Computed values

crystal	space group	system	theory	remark	result
ZrMnRh2	P4/mmm	-	PBEsol+DMFT	not the ground state	largest paramagnetic-state d-shell local moment at long times 3.947 μB; largest instantaneous d-electron local moment 4.049 μB
Nb8Mn5Fe3	Pm-3m	-	mBEEF	doubtful: it includes the strain energy of another functional's geometry	energy of mixing ΔE_mix (reference states: NbMn and NbFe, both in space group Pm-3m) 14.91 meV per atom
Mg2NiAg(110) slab	Fm-3m, No. 225	8.9 Å slab	EAM (force field)	-	surface energy σ 0.50 J/m²
Ta2WMn(110) slab	P4/mmm, No. 123	6.6 Å slab	WC	doubtful: it includes the strain energy of another functional's geometry	surface energy σ 3.22 J/m²
BaZn(110) slab	Pm-3m, No. 221	11.3 Å slab	PBEsol	-	surface energy σ 0.51 J/m²
SrNiCuZn	R3m, No. 160	Pt-for-Ni substitution (PtNi), sublattice concentration 1/8	optB88-vdW	doubtful: it includes the strain energy of another functional's geometry	substitutional energy -1.18 eV
La2Fe2GeSi	P4mm, No. 99	-	r2SCAN+SOC	-	density of electronic states g(E) within roughly 0.4 eV on either side of the Fermi level 0.826 states/eV per atom
Sc4BiSb2	I-42d, No. 122	neutral Sc self-interstitial (Sc_i), vs. pure elements, 28 atoms/cell	r2SCAN+SOC	doubtful: it includes the strain energy of another functional's geometry	E_form 2.75 eV
V2Pd5(100) slab	C2/c, No. 15	12.1 Å slab	r²SCAN	-	surface energy σ 1.77 J/m²
Ba2MgS2I2(100) slab	I4/mmm, No. 139	5.0 Å slab	r²SCAN	-	CBM depth below vacuum 2.28 eV
La3PSe2	C2/m, No. 12	neutral antisite Se on the P sublattice (SeP), supercell size: 36 atoms	HSE06	-	density of electronic states g(E) within roughly 0.4 eV on either side of the Fermi level 0.380 states/eV per atom
ScCuIn	P63/mmc	neutral In vacancy, 36-atom cell	HSE06	-	density of electronic states g(E) within roughly 0.4 eV on either side of the Fermi level 0.433 states/eV per atom